{"compound": "α-phase Al₂O₃(0001) surface after hydroxylation, with an areal density of bridging OH of 15.3 nm⁻²", "system": "reaction O-AlMe(OiPr)* + O3 → O-AlMe(OCMe2-OOOH)* (oxidant's insertion; following O-H* + AlMe2(OiPr) → O-AlMe(OiPr)* + CH4; the grafted Al is bonded to one O and one OH of the surface), A = 1.37 nm² per surface cell", "method": "r2SCAN+rVV10", "ZPE correction to the apparent activation barrier, measured from the separated reactants [eV]": -0.06, "ZPE contribution to the overall reaction energy, from the separated reactants to the product [eV]": 0.10}
{"compound": "GeO₂ (amorphous)", "system": "reaction Ge-O + NH3 → Ge-NH2 + H-O of one molecule with one Ge-O bond, attack on Ge bonded to 4 O, cleaving one typical 1.77 Å bond to O that bridges 2 Ge at 113°", "method": "r2SCAN+rVV10", "remark": "a learned potential made the glass; other bonds change too; the attacked bond doesn't fully break", "ΔZPE‡ relative to the separated gas molecule and glass host [eV]": 0.07, "ZPE-corrected minus uncorrected reaction energy (both measured from the free gas and the empty glass) [eV]": 0.11}
{"compound": "Ta₃N₅ (amorphous)", "system": "reaction Ta-N + H2 → Ta-H + H-N of one molecule with one Ta-N bond, attack at the Ta of one TaN6 unit, on a typical 2.01 Å bond whose leaving N is shared by 4 Ta at 87°, 94° and 152° to it", "method": "r2SCAN+rVV10", "remark": "a learned potential made the glass; the attacked bond doesn't fully break", "ΔZPE‡ relative to the separated gas molecule and glass host [eV]": 0.12}
{"compound": "La₂Si₂O₇ (amorphous)", "system": "reaction Si-O + H2 → Si-H + H-O of one molecule with one Si-O bond, reaction at Si in 4-fold O coordination, cleaving a representative 1.61 Å bond to O that is linked to 1 Si and 2 La at 95° and 139° to the cleaved bond", "method": "r2SCAN+rVV10", "remark": "a learned potential made the glass; other bonds change too; the attacked bond doesn't fully break", "ΔZPE‡ relative to the separated gas molecule and glass host [eV]": 0.14, "ZPE-corrected minus uncorrected reaction energy (both measured from the free gas and the empty glass) [eV]": 0.25}
{"compound": "Hf₂Si₂O₅N₂ (amorphous)", "system": "reaction Hf-N + H2 → Hf-H + H-N of one molecule with one Hf-N bond, one typical bond, r(Hf–N) = 2.22 Å, CN(attacked Hf) = 3 O + 4 N, CN(leaving N) = 4 Hf, θ at N = 94°, 112°, 113° relative to the bond", "method": "r2SCAN+rVV10", "remark": "a learned potential made the glass; other bonds change too; the attacked bond doesn't fully break; includes a lasting rearrangement of the glass", "ΔZPE‡ relative to the separated gas molecule and glass host [eV]": 0.18, "ZPE-corrected minus uncorrected reaction energy (both measured from the free gas and the empty glass) [eV]": 0.20}
{"compound": "amorphous SiO₂ with an OH coverage of 4.1 nm⁻²", "system": "etch step (*O)SiF3 + HF(g) + NH3(g) → *OH + NH3(g) + SiF4(g) (HF breaking the last Si-O back bond, with NH3 as the proton's relay; once the site has reacted with 2 HF), initial bond lengths at one Si site: Si–F 1.57, 1.57, 1.57 Å, Si–O 1.59 Å, cell area 1.45 nm²", "method": "r2SCAN+rVV10", "remark": "a structure isn't fully relaxed; one patch of a glass that a learned potential made; one site of one small amorphous model; the saddle covers only a later part of the step; the saddle may be that of another motion; the surface is metastable, as it has a lower form", "zero-point vibrational energy correction to the TS energy, with separated reactants as the zero of energy [eV]": 0.18}
{"compound": "amorphous SnO2", "system": "reaction Sn-O + NH3 → Sn-NH2 + H-O of one molecule with one Sn-O bond, at one 2.04 Å bond picked for a low product, with the attacked Sn bonded to 6 O, and the leaving O to 2 Sn at an angle of 141° to the bond", "method": "r2SCAN+rVV10", "remark": "a learned potential made the glass; other bonds change too; rough, as the saddle's unstable mode wasn't resolved", "ΔZPE‡ relative to the separated gas molecule and glass host [eV]": 0.09}
{"compound": "SrTiO₃ (amorphous)", "system": "reaction Sr-O + H2 → Sr-H + H-O of one molecule with one Sr-O bond, attack at Sr in 6-fold O coordination, breaking a typical 2.48 Å bond to O, which has 1 Ti and 3 Sr nearest neighbors and bond angles of 99°, 110° and 149° with that bond", "method": "r2SCAN+rVV10", "remark": "a learned potential made the glass; other bonds change too; reducing the cations instead may be far more favourable; the attacked bond doesn't fully break", "ΔZPE‡ relative to the separated gas molecule and glass host [eV]": 0.18, "ZPE-corrected minus uncorrected reaction energy (both measured from the free gas and the empty glass) [eV]": 0.24}
{"compound": "Zr₂Al₂O₇ (amorphous)", "system": "reaction Zr-O + NH3 → Zr-NH2 + H-O of one molecule with one Zr-O bond, one representative scissile bond (2.17 Å), attacked Zr centre bound to 7 O, leaving-group O bound to 1 Al and 2 Zr at 97° and 107° to the scissile bond", "method": "r2SCAN+rVV10", "remark": "a learned potential made the glass; other bonds change too; rough, as the saddle's unstable mode wasn't resolved; the attacked bond doesn't fully break", "ΔZPE‡ relative to the separated gas molecule and glass host [eV]": 0.09}
{"compound": "amorphous GeSe2", "system": "reaction Ge-Se + HBr → Ge-Br + H-Se of one molecule with one Ge-Se bond, at one 2.44 Å bond picked for a low product, with the attacked Ge bonded to 2 Se, and the leaving Se to 2 Ge at an angle of 94° to the bond", "method": "r2SCAN+rVV10", "remark": "a learned potential made the glass; leaves out any barrier to the bond's final parting", "ΔZPE‡ relative to the separated gas molecule and glass host [eV]": -0.02}